First-principles data

compound; space group; case; method; result
VRuSi; I4mm; fixed MoRuSi cell; DFT-r2SCAN; "(ρλ)_ab 13.61 10⁻¹⁶ Ω m²; c-axis resistivity–mean free path product 7.917 10⁻¹⁶ Ω m²"
HfPtPd2; P4/mmm; -; DFT-r2SCAN; "(ρλ)_ab 59.23 10⁻¹⁶ Ω m²; c-axis resistivity–mean free path product 57.46 10⁻¹⁶ Ω m²"
SrRhGa; P4/nmm; -; DFT-PBEsol; "(ρλ)_ab 50.31 10⁻¹⁶ Ω m²; c-axis resistivity–mean free path product 46.79 10⁻¹⁶ Ω m²; Poisson's ratio from the Hill-averaged bulk and shear moduli 0.218; longitudinal wave speed cL in a polycrystal 3.569 km s⁻¹; polycrystalline shear wave velocity 2.143 km s⁻¹; θD from elastic constants 247.4 K"
RhGa2In; I-4m2; -; DFT-r2SCAN; "(ρλ)_ab 9.312 10⁻¹⁶ Ω m²; c-axis resistivity–mean free path product 13.17 10⁻¹⁶ Ω m²"